First-principles data

| compound | symmetry | system | theory | remark | atomic spin population (Voronoi partitioning) [electrons] |
|---|---|---|---|---|---|
| diamond-cubic Ge | Fd-3m | Ga substitutional complexed with a N substitutional (Ga_Ge–N_Ge), at the measured lattice, charge -1, spin 1/2, about C3v symmetry, nucleus: Ge with 4 Ge at 2.45 to 2.48 Å, 4.21 Å from the atom with the most spin, mean of 6 alike | r²SCAN on HSE06 geometries | the cell is far too small for this state; sensitive to the k-mesh | 0.017 |
| HfO₄Zr | Pc | Sc dopant on a Hf site (Sc_Hf), polar orthorhombic phase, Hf and Zr in alternate (001) planes, charge +1, spin 1, about C1 symmetry, nucleus: Hf with 7 O at 2.02 to 2.25 Å, 2.25 Å from the atom with the most spin | DD-PBE0 on HSE06 geometries | a lower, rearranged state exists | -0.012 |
| h-BN | P6₃/mmc | Mg dopant on a B site complexed with a Mg dopant on a B site (Mg_B–Mg_B), at the measured lattice, charge -1, spin 1/2, about C1 symmetry, nucleus: Mg with 4 N at 1.92 to 2.27 Å, part of the defect, 1.92 Å from the atom with the most spin | r²SCAN on HSE06 geometries | this charge is never the stable one | 0.013 |
| monoclinic HfO₂ | P2₁/c | Sc dopant on a Hf site complexed with a Si dopant on a Hf site (Sc_Hf–Si_Hf), charge 0, spin 1/2, about C1 symmetry, nucleus: Hf with 7 O at 2.05 to 2.24 Å, 3.1 Å from the atom with the most spin | DD-PBE0 on HSE06 geometries | a lower, rearranged state exists | -0.004 |